| crystal | symmetry | case | measured | method | remark | result |
|---|---|---|---|---|---|---|
| hydroxylated m-ZrO2(001) (7.5 bridging OH nm⁻²) | - | reaction O-H* + MoO2Cl2 → O-MoO2Cl* + HCl (first ligand exchange), lateral cell area of 1.07 nm² | - | HSE06-D3(BJ)//r²SCAN+rVV10 | r2SCAN+rVV10 missed its lab check on barriers | activation barrier (from the adsorbed state) 1.79 eV; transition-state energy (relative to the separated reactants) -0.43 eV; reverse barrier (from an intermediate) 1.43 eV |
| 180° domain wall on the (11-20) plane in wurtzite Al0.667Ga0.333N | - | armchair 180° wall, one random site decoration, 240 sites | - | HSE06 on r²SCAN+rVV10 geometries | not checked against measurements | wall energy 319 mJ/m²; mean barrier for the wall to move one step, held flat 318 mJ/m² |
| AlN(10-10) surface with each top-layer Al capped by one OH and each top-layer N by one H | - | band of the bend of NH bonded to three Al (10 modes per cell), A_cell = 0.9 nm² | - | rev-vdW-DF2 | not checked against measurements | infrared intensity (per cell, field normal to the surface) 15 km/mol |
| monoclinic hafnium oxide | P2_1/c | (V_O + H_i) complex, charge -2, spin 1/2, on the O site with 4 Hf at a mean 2.20 Å, about C1 symmetry, nucleus: Hf with 6 O at 2.06 to 2.26 Å, 3.38 Å from the atom with the most spin | - | r²SCAN on HSE06 geometries | hardly checked against measurements for such a metal; the orbital term is left out, and may be large; the isotropic part lacks core polarization | isotropic ¹⁷⁷Hf hyperfine coupling a 85.5 MHz; axial ¹⁷⁷Hf hyperfine coupling b (A∥ = a + 2b) 6.26 MHz |
| amorphous Ga-Zn-O with Ga:Zn = 1:1 | - | Ga atom (neighbours O at 1.81, 1.87 and 1.92 Å; nearest metal Zn at 2.79 Å; 2.84 Å from the defect) with the most spin in its sphere at an O vacancy holding one H (charge 0; as H on metal; the missing O was bonded to 2 Ga and 1 Zn; nearest metals Zn at 1.8 Å, Ga at 1.9 Å, Zn at 2.5 Å, Ga at 2.8 Å and Ga at 3.3 Å) | - | HSE06 on r²SCAN geometries | not checked against measurements; a learned potential made the glass; this method's Ga and In couplings were 30 to 70% too small in two measured radicals; the isotropic part lacks core polarization; this form is never the stable one in HSE06 | isotropic ⁶⁹Ga hyperfine coupling 2787 MHz; principal ⁶⁹Ga hyperfine value (smallest in size) 2707 MHz; principal ⁶⁹Ga hyperfine value (middle in size) 2709 MHz; principal ⁶⁹Ga hyperfine value (largest in size) 2945 MHz |
| Zn2CaGe2 | I4/mmm | cell and coordinates from the r²SCAN meta-GGA | - | PBEsol + Boltzmann transport with a constant mean free path | not checked against measurements | transverse orbital magnetoresistance Δρ/ρ (averaged over three axes, with field times mean free path at 100 T nm) 2.9 %; transverse orbital magnetoresistance Δρ/ρ (averaged over three axes, with field times mean free path at 1000 T nm) 68 %; longitudinal orbital magnetoresistance Δρ/ρ (averaged over three axes, with field times mean free path at 100 T nm) 1.4 %; longitudinal orbital magnetoresistance Δρ/ρ (averaged over three axes, with field times mean free path at 1000 T nm) 19 % |
| α-cristobalite SiO2(101) with 4.9 single silanols per nm² | - | band of the O-H stretch of hydrogen-bonded OH bonded to Si (the lower in wavenumber of 2 such; one mode per cell) at the reacting site after the step O-H* + Hf(OMe)4 → O-Hf(OMe)3* + MeOH, 1.6 nm² cell | - | DFT (PBEsol) | the product may have lower forms | mean length of the stretching bonds 1.008 Å |
| InGaZnO4 | P2/m | Al on Ga's site next to interstitial F, Ga and Zn ordered in rows, charge +2, spin 3/2, about C1 symmetry, nucleus: F with 1 Al at 1.84 Å and 2 Zn at 2.01 to 2.03 Å, part of the defect, 2.28 Å from the atom with the most spin | - | r²SCAN on HSE06 geometries | in a test radical the isotropic part was over 25% off the all-electron value | isotropic ¹⁹F hyperfine coupling a -0.06 MHz; axial ¹⁹F hyperfine coupling b (A∥ = a + 2b) -12.0 MHz |
| Lu-doped wurtzite AlN with Lu on 8.33% of cation sites | - | (0001) film, εxx = εyy = -3%, single SQS cell (Al44Lu4N48) | - | DFT-LDA | not checked against measurements | longitudinal sound speed along c at open circuit 9.79 km/s |
| diamond cubic Si | Fd-3m | Re on Si's site, in its lowest form at each charge | Si (Fd-3m): defect level below the conduction band = 0.07 eV (single crystal, for Re, acceptor, DLTS) | DD-r²SCAN | - | transition level above valence band (0/-1) 0.42 eV; pressure coefficient of the transition level's height above the valence band (0/-1) -8 meV/GPa; pressure coefficient of the transition level's depth below the conduction band (0/-1) -9 meV/GPa |
| *Co(CO) → *Co + *CO on CoSi2(110), Co/Si-terminated | - | - | - | r²SCAN+rVV10//rev-vdW-DF2 | the same calculation in rev-vdW-DF2 missed its lab check | activation barrier from the adsorbed reactant 0.66 eV |
| reaction TaBr5(g) + 7/3 [AlCl3]2(g) + 7 H2(g) → Al3Ta(s) + 5/3 AlBr3(g) + 14 HCl(g) | - | - | - | r²SCAN+rVV10//rev-vdW-DF2 | this method missed its lab check, putting depositions too far uphill | electronic reaction energy 15.39 eV; reaction free energy with each gas at 1 bar (200 °C) 11.49 eV; reaction free energy with each gas at 1 bar (300 °C) 10.70 eV; reaction free energy with each gas at 1 bar (400 °C) 9.92 eV |